Crystal & Symmetry & Case & Theory & Remark & Result \\
\hline
(100)-oriented tetragonal CoFe$_{7}$ surface & I4/mmm & 4.0 Å thick & PBEsol+SOC & - & density of states within about 0.2 eV of the Fermi level 1.107 states/eV per atom; largest spin moment on one atom 2.712 μB; largest orbital moment on one atom, in size 0.074 μB \\
Ca4Sn2N & - & (001) film, about 7 Å thick (on the ordered crystal's own axes) & MS-PBEl & - & density of states within about 0.2 eV of the Fermi level 0.561 states/eV per atom \\
HfPdZn4 & P4/mmm & (101) surface, 11.5 Å film & HISS & - & density of states within about 0.2 eV of the Fermi level 0.398 states/eV per atom \\
Sn$_{3}$Ni$_{2}$ & - & (0001) surface slab, ~12 Å thick, outermost Sn replaced by Al & r2SCAN & doubtful & density of states within about 0.2 eV of the Fermi level 0.444 states/eV per atom \\
orthorhombic Au$_{4}$Pd$_{3}$Y & Immm & - & vdW-DF-cx & - & density of states within about 0.2 eV of the Fermi level 0.374 states/eV per atom \\
VNb$_{4}$C$_{5}$ & - & (110) surface slab, ~9 Å slab cut parallel to the {321} planes of the cubic parent structure & HSE06 & - & density of states within about 0.2 eV of the Fermi level 0.268 states/eV per atom \\
(100)-oriented monoclinic Al$_{2}$Pd$_{8}$Sb surface & C2/m & 6.6 Å thick & BEEF-vdW & - & density of states within about 0.2 eV of the Fermi level 0.487 states/eV per atom \\
(110)-oriented tetragonal Ag$_{2}$Nb$_{3}$ surface & I4/mmm & 4.7 Å thick & r²SCAN+D3(BJ) & - & density of states within about 0.2 eV of the Fermi level 0.805 states/eV per atom \\